First-principles data

| Compound | Symmetry | System | Theory | Remark | Result | experimental value |
|---|---|---|---|---|---|---|
| ordered MoAs0.5P0.5 | Pmn2_1 | - | HSE06 | - | calculated energy band gap 0.0 eV | - |
| Cs2PbI2At2 | I4/mmm | at 1.5 GPa | HSE06 | - | calculated energy band gap 2.1 eV | - |
| Hf2VCN2 | Imm2 | - | HISS | not the ground state; doubtful | DOS near EF (about ±0.2 eV) 0.153 states/eV per atom | - |
| LuIrSi3 | I4mm | - | PBEsol | - | calculated density 9.122 g/cm³; nearest-neighbor distance averaged over all atoms 2.459 Å; lattice constant a 4.111 Å; c 9.727 Å; average distance from the Lu site to its 17 nearest neighbors 3.176 Å | - |
| ScIn2GaN4 | P3m1 | - | HSE06 | - | calculated energy band gap 1.9 eV | - |
| YCrF6 | R-3 | - | PBEsol | doubtful | electron effective mass 1.39 m₀ | - |
| ZnHfO3 | R3c | -0.75% uniaxial strain along [1-100] | HSE06 | - | calculated minimum direct energy gap 5.393 eV | - |
| RbScTe2 | R-3m | +0.5% uniaxial strain along [1-100] | PBEsol | without LO-TO splitting | highest optical phonon frequency at Γ 233 cm^-1 | - |
| zinc germanium arsenide | R3m | - | LDA | doubtful: it includes the strain energy of another functional's geometry | formation energy per atom -0.1 eV/atom | ZnGeAs2 (I-42d): formation enthalpy = -73.2 kJ/mol |
| AgBSe2 | Cc | - | N12-SX | - | calculated minimum direct energy gap 2.331 eV | - |
| Rb4AuBr3 | Cmmm | on the lattice of Cs4AuBr3 | PET-OMAD-S (machine-learned potential) | without LO-TO splitting | highest optical phonon frequency at Γ 77 cm^-1 | - |
| ordered ZrSe0.75S1.25 | Cm | - | HSE06+D3(BJ) | - | electron effective mass 0.46 m₀ | - |
| Hf3NbCN3 | Immm | - | PBEsol | - | DOS near EF (about ±0.2 eV) 0.288 states/eV per atom; GH 180.9 GPa; Young's modulus E in the Hill approximation 448.4 GPa; Poisson's ratio (Voigt–Reuss–Hill average) 0.239; longitudinal sound speed in the polycrystalline material 6.506 km s⁻¹; polycrystalline transverse sound velocity 3.810 km s⁻¹ | - |
| Hf3Fe2Ni | P4/mmm | - | OFR2 | - | formation energy per atom -0.3 eV/atom | - |
| CaGe | Cmcm | on the lattice of CaSn | PBEsol | - | DOS near EF (about ±0.2 eV) 0.450 states/eV per atom; Fermi velocity averaged over the Fermi surface 4.757 10⁵ m/s | - |
| DyTi2Co2 | I4/mmm | +0.75% uniaxial strain along [100] | PBEsol | - | lattice constant a 4.099 Å; c 9.706 Å; calculated density 7.658 g/cm³; nearest-neighbor distance averaged over all atoms 2.490 Å; smallest first-neighbour distance of cobalt 2.248 Å; longest center-to-vertex distance in the Co coordination polyhedron 2.428 Å | - |